DFT results

Within r2SCAN, ZrTi3Si8 (Amm2) (+1.5% uniaxial strain along [100], other dimensions held) is found to have a strain energy per atom of 3.229 meV/atom and a uniaxial stress (+ tensile, − compressive) of 4.528 GPa.
Cd2Hg2SeTe3 (R3m) (+0.75% biaxial strain in the (0001) plane) was studied in r2SCAN, where its strain energy per atom equals 0.858 meV/atom and its average in-plane stress (σ<sub>xx</sub> + σ<sub>yy</sub>)/2 (tensile > 0) equals 0.539 GPa.